Calculated properties

Formula	System	Functional	Remark	Energetically favoured charge state throughout the energy gap of In2O3 in the bixbyite structure [e]
V_O–Cl complex near the a-Al2O3/bixbyite In2O3(001) interface	located in bixbyite-type In2O3 at a distance of 2.4 Å from interface 1	hybrid DFT (HSE06)	one site in one model; shallow levels aren't counted	1